DFT results

Formula  Space group  Case  Method  Result  lab value
orthorhombic Ag2 Al3 Cu1  Cmmm, No. 65  in the Ru$_2$CuAl$_3$ lattice  PBEsol  lowest optical phonon at the zone centre (negative if imaginary) 30.38 cm⁻¹  -
tetragonal Nb3 Se2  I4/mmm, No. 139  -  rVV10  lowest optical phonon at the zone centre (negative if imaginary) 59.52 cm⁻¹  -
hexagonal Cu1 Ge1 Lu1  P6$_3$mc, No. 186  -  HSE06  lowest optical phonon at the zone centre (negative if imaginary) 97.77 cm⁻¹  -
rhombohedral I4 Mg1 V1  R$\bar{3}$m, No. 166  under uniaxial strain of +3.6% in the [11$\bar{2}$0] direction, other dimensions fixed  rVV10  lowest optical phonon at the zone centre (negative if imaginary) 17.50 cm⁻¹  -
tetragonal Ge2 La1  I4$_1$/amd, No. 141  in the LaSi$_2$ lattice  PBEsol  lowest optical phonon at the zone centre (negative if imaginary) 63.23 cm⁻¹; resistivity from phonons at 300 K (in the basal plane) 35.85 μΩ cm; resistivity from phonons at 300 K (along c) 30.00 μΩ cm; electron-phonon coupling constant λ 0.768; electrons' mean free path at 300 K 4.221 nm  unstrained Ge2 La1 (phase not stated): resistivity 87 μΩ cm (298 K)
monoclinic O6 Sb1 Sc1 Sr2  C2/m, No. 12  -  PBEsol  lowest optical phonon at the zone centre (negative if imaginary) 63.45 cm⁻¹; mean electronic relative permittivity 4.256; long-wavelength refractive index (mean over directions) 2.063  -
FeB-type TiSi  -  (100) biaxial strain, ε = -0.8%  PBEsol  lowest optical phonon at the zone centre (negative if imaginary) 173.1 cm⁻¹  -
hexagonal Cu1 Eu2 P2 Pd1  P$\bar{6}$m2, No. 187  -  HSE06  lowest optical phonon at the zone centre (negative if imaginary) 71.77 cm⁻¹  -